Computed values

Q: What does LAK on r2SCAN geometries give for an O atom (neighbours Ga at 1.81 Å (which has 4 O), Zn at 1.89 Å (3 O), Zn at 1.97 Å (4 O); 2.97 Å from the defect) at an O vacancy holding one H (charge +1; as H on metal; the missing O was bonded to 2 Ga and 2 Zn; nearest metals Zn at 1.6 Å, Zn at 2.2 Å, Ga at 2.3 Å, Ga at 2.6 Å and Ga at 3.5 Å) in amorphous InGaZnO4 generated with a cooling rate of 3 K/ps (remark: such values missed their lab check; a learned potential made the glass)?
A: The ¹⁷O QCC (C_Q) is 4.43 MHz and the electric-field-gradient (EFG) asymmetry η is 0.33.